{"formula": "Co at the Σ17 (410)[001] symmetric tilt grain boundary in fcc Cu", "case": "one solute atom per 0.79 nm²", "xc": "RPBE", "remark": "the same calculation in r2SCAN missed its lab check", "E_seg at the most favorable segregation site, relative to a substitutional site in bulk Cu (negative if bound) [eV]": 0.07}